Simulation summary

Compound; Space group; Case; Theory; Work function [eV]
(11-20) hexagonal CuNiLa2Ge2 surface; P-6m2, #187; 8.3 Å slab; DFT-r2SCAN; 3.7
Cu3Al4; R3m; (11-20) surface, 6.8 Å film; DFT-HSE06; 4.2
(101) tetragonal BiU2N2 surface; I4/mmm, #139; 7.4 Å slab; DFT-PBEsol; 2.4
(100) tetragonal Cu3Pt surface; I4/mmm, #139; 9.3 Å slab; GAM; 4.6
Pt6AuCu5; Immm; (001) surface, 11.6 Å film; r2SCAN+SOC; 5.2
(100) monoclinic Cu2Ag5 surface; C2/m, #12; 14.2 Å slab; r2SCAN+D4; 4.3
(101) tetragonal Al2Zn4Ca surface; I4/mmm, #139; 4.1 Å slab; DFT-r2SCAN; 4.5
TiMoSn; I4/mmm; (110) surface, 6.7 Å film; DFT-r2SCAN; 4.5